Computed values

Compound & Space group & System & Method & Remark & Result \\
\hline
Si diffusion along the Σ5 (210)[001] symmetric tilt grain boundary in fcc Rh & - & - & PBEsol & the same calculation in r2SCAN missed its lab check & activation energy including any defect formation (along [001]) 1.59 eV; activation energy including any defect formation (along [1-20]) 2.51 eV; activation energy in the easiest direction minus the bulk's -1.65 eV; activation energy in the easiest direction minus the bulk's, plus the segregation energy -2.60 eV \\
partially F-terminated AlN(0001) (three F to every four top Al atoms) & - & surface Al atom (bonded to 3 N and F; 1.8 Å below the adsorbate-free surface's top heavy atom; one of 2 alike) beside intact adsorbed PH3, coverage 1.00 per nm² & PBEsol ΔSCF on r2SCAN+rVV10 geometries & its lab check passed, but had no case like this; the slab has an unscreened polarization field; the slab's own field lowers the top's lines by roughly 0.55 eV against the substrate's; its calibration, in a metal, may not carry over; a bond of the surface opens & core-level Al 2p3/2 binding energy (from the vacuum level of the adsorbate-free surface, calibrated to one measured line) 80.74 eV \\
Sc in place of Ti at the 180° domain wall on (100) in tetragonal BaTiO3 & - & with a and b clamped to SrTiO3, charge -1, defect at (0.5, 0.5, 0.5) of the non-polar parent's cell, one defect per 65 Å² of wall & LDA on r2SCAN+rVV10 geometries & not checked against measurements; uncorrected for its images' field, which can attract the wall & binding energy to the wall (positive if they attract) 0.031 eV; size of its energy difference between the two domains 0.001 eV \\
amorphous Y2Si2O7 & - & reaction Y-O + NH3 → Y-NH2 + H-O of one molecule with one Y-O bond, at one 2.3 Å bond picked as typical, with the attacked Y bonded to 7 O, and the leaving O to 4 Y at angles of 98°, 105° and 125° to the bond & r2SCAN+rVV10 & a learned potential made the glass; other bonds change too & zero-point correction to the energy of the molecule beside the bond before it reacts (relative to the free gas and the empty glass) 0.15 eV \\
monoclinic ZrO2 & P21/c & Sc on Zr's site next to interstitial H, charge -1, spin 1/2, about C1 symmetry, nucleus: Zr with 7 O at 2.13 to 2.26 Å, with the most spin & r2SCAN on HSE06 geometries & hardly checked against measurements for such a metal; this charge is never the stable one; the orbital term is left out, and may be large; the isotropic part lacks core polarization; in a test radical the isotropic part was over 25% off the all-electron value & axial ⁹¹Zr hyperfine coupling b (A∥ = a + 2b) -8.61 MHz \\
GaN(10-10) (clean surface) & - & C atom (bonded to O and 2 C, and to N of the surface) of intact adsorbed hexafluoroacetylacetone (enol), coverage 1.01 per nm² & PBEsol ΔSCF on r2SCAN+rVV10 geometries & its lab check passed, but had no case like this; at best metastable, as a reacted form is lower & core-level C 1s binding energy (from the vacuum level of the adsorbate-free surface, calibrated to one measured line) 292.83 eV \\
diamond-cubic Ge & - & vacancy-Si pair (V_Ge–Si_Ge), net spin 0 μB at charge 0 and 1 μB at charge -1, in a metastable form at charge -1 & HISS & the spin is unsure; a lower electronic state was found; the pair isn't bound at some charges; such values missed their lab check & vertical emission energy if radiative (electron capture at charge 0) 0.62 eV; vertical photoionization energy (electron release from charge -1) 0.93 eV; vertical emission energy if radiative (hole capture at charge -1) 0.14 eV; vertical photoionization energy (hole release from charge 0) 0.44 eV \\
P_Ni at the coincidence interface of Pnma NiSi(010) with a graphene bilayer & - & most stable site, one solute atom per 1.13 nm², matched at 4:21 surface cells, rotated by 12.6°, graphene strained by 2.4% and 1% & r2SCAN+rVV10 & an idealized interface, with no sites tried inside the graphene & shortest P-Ni distance from the solute 2.28 Å; shortest P-Si distance from the solute 2.28 Å; Bader charge of the P solute -0.96 e; Voronoi volume of the P solute 18.3 Å³ \\
reaction WH2Cp2(g) + 5 N2H4(g) → W(s) + 10 HCN(g) + 11 H2(g) & - & - & CCSD(T) with measured sublimation enthalpies & - & reaction enthalpy at 298 K 5.73 eV \\
an antiparallel bilayer of MgI2 in AbC CbA stacking & - & sites lettered from the bottom, anions in capitals & LDA & not checked against measurements & energy relative to AbC AcB stacking 56.35 meV per unit cell; interlayer spacing between the facing atomic planes 4.109 Å \\
a-GaZnO (Ga:Zn = 2:1) & - & O atom (neighbours Ga at 1.84 Å (which has 4 O), Ga at 1.87 Å (4 O), Zn at 1.93 Å (4 O)), defect-free, quenched sample 5, 1 eV broadening, energy scale calibrated to ZnO's measured peak & LAK with a full core hole on r2SCAN geometries & such values missed their lab check; a learned potential made the glass & onset of the O K-edge absorption (where the cross-section reaches 0.25 Mb) 532.53 eV; centroid of the O K-edge absorption (over 528 to 548 eV) 538.80 eV; peak energy of the O K-edge absorption (1st of 2 peaks) 534.0 eV; peak energy of the O K-edge absorption (2nd of 2 peaks) 537.9 eV \\
pre-reactive complex for gas-phase ligand exchange between NbH2Cl3 and AlH3 to form NbH3Cl2 and AlH2Cl & - & singlet & r2SCAN-D4//ωB97X-D3(BJ) & not checked against measurements & enthalpy at 298 K relative to the separated reactants -143.8 kJ/mol \\
amorphous In-Ga-Zn oxide (In:Ga:Zn = 1:3:2) & - & O atom (bonded to 1 In, 1 Ga and 1 Zn; 3.75 Å from the defect) at interstitial H (charge +1; as a hydroxyl; nearest metals Zn at 2.4 Å, In at 2.5 Å, Zn at 2.6 Å, Ga at 2.8 Å and Zn at 3.5 Å) & LAK on r2SCAN geometries & such values missed their lab check; a learned potential made the glass & quadrupole coupling C_Q of ¹⁷O 5.12 MHz \\
TaB2 & P6/mmm & interstitial Ge & optB86b-vdW on r2SCAN geometries & not checked against measurements; it pushes an atom of B off its site & solution energy (against bulk Ge) 9.60 eV \\
arsenic vacancy with O added, close to the interface between Al2O3 and As-terminated In0.5Ga0.5As(001) & - & 1.1 Å into the In0.5Ga0.5As from interface 1, the upper As-terminated (001) face of In0.5Ga0.5As against Al2O3 & r²SCAN & one site in one model; not checked against measurements & passivation reaction energy (negative if exothermic) exchanging atoms with O2 molecules (Fermi level at mid-gap of In0.5Ga0.5As) -3.63 eV; passivation reaction energy (negative if exothermic) from H2O, releasing H2 (Fermi level at mid-gap of In0.5Ga0.5As) -1.14 eV \\
4H-SiC & P6_3mc, hexagonal & C-As pair (C_i–As_Si), in its lowest form at each charge & r²SCAN & not checked against measurements & lowest principal value of the elastic dipole (positive if it expands the crystal) (charge -1, Fermi level at the valence band top) 10.1 eV; middle principal value of the elastic dipole (positive if it expands the crystal) (charge -1, Fermi level at the valence band top) 13.6 eV; highest principal value of the elastic dipole (positive if it expands the crystal) (charge -1, Fermi level at the valence band top) 38.6 eV \\
the gas-phase dissociative ionization e⁻ + AlMe2(SMe) → AlMe2 + SMe⁺ (rearranged) + 2 e⁻ & - & - & PBE0-D3(BJ)//ωB97X-D3(BJ) & not checked against measurements & thermochemical threshold energy at 0 K 11.81 eV \\
low-cristobalite SiO2(101) (single-silanol coverage: 4.9 nm⁻²) & - & band of the Si-O stretch of OH bonded to Si (mixed with the motion of the slab's own bonds; the lower in wavenumber of 2 such; one mode per cell) at the reacting site before the step O-HfI3* + H2O → O-HfI2(OH)* + HI (earlier: HfI4 binds at O-H and loses I as HI), 1.6 nm² cell & r2SCAN+rVV10 & such values missed their lab check in r2SCAN+rVV10 & harmonic wavenumber 932 cm-1; harmonic wavenumber with D in place of H 905 cm-1 \\
CuZn & Pm-3m, cubic & in shear on (110) along [1-11], other stresses relaxed & r²SCAN & - & shear modulus (at small strain) 11.8 GPa \\
a-GaZnO (Ga:Zn = 5:1) & - & Zn atom (bonded to 4 O; 3.80 Å from the defect) at an O vacancy holding one H (charge +1; as H on metal; the missing O was bonded to 3 Ga; nearest metals Ga at 1.7 Å, Ga at 2.3 Å, Ga at 2.5 Å, Ga at 2.9 Å and Ga at 3.3 Å) & r²SCAN & not checked against measurements; a learned potential made the glass; without the cell's charged background, about 0.2 eV higher per unit of positive charge; with the core hole its sign may differ & initial-state Zn 1s binding-energy shift (relative to its element's mean in the defect-free film) -0.23 eV; initial-state Zn 1s binding-energy shift (relative to the same atom without the defect) 0.00 eV \\
RhAl & Pm-3m & In migration by the vacancy mechanism, on Al's site, paired with a vacancy of Al, rich limits set by the pure elements or spontaneous vacancies, ignoring other compounds & optB86b-vdW on r2SCAN geometries & the same calculation in r2SCAN missed its lab check; diffusion in real samples may be far faster & activation energy of diffusion with equilibrium vacancies (Rh-rich) 1.87 eV; activation energy of diffusion with equilibrium vacancies (Al-rich) 3.60 eV \\
interstitial Hf in amorphous Ru80P20 & - & relaxed from the largest voids, mean over sites & r²SCAN & a learned potential made the glass & Bader charge of Hf (at rest) 1.72 e; Bader volume of Hf (at rest) 11.9 Å³; magnetic moment of Hf (at rest) 0 μB; distance from Hf to its nearest atom (at rest) 2.65 Å \\
gallium-doped ZrO2 in the polar Pca2_1 phase, Ga on 6.25% of cation sites with compensating V_O on 1.56% of O sites & - & (111) film at 0% biaxial strain, one quasi-random Zr30Ga2O63 cell, uniform polarization reversal with oxygen crossing the cation planes, through Pbcm & r2SCAN+rVV10 & this method missed its lab check; real films switch at far lower fields & intrinsic coercive field from the path's steepest slope (forward) 14.5 MV/cm; intrinsic coercive field from the path's steepest slope (backward) 13.3 MV/cm \\
bare (100)-oriented ZrN surface & - & ordered monolayer of the thiol C8H18S (R-SH → RS* + ½ H2, R = octyl), 3.18 molecules per nm², 1 per cell & r2SCAN+rVV10 on rev-vdW-DF2 geometries & not checked against measurements & reaction energy per molecule (from the uncoated surface and the gas, negative if favourable) -2.68 eV; work function of the uncoated surface 2.28 eV \\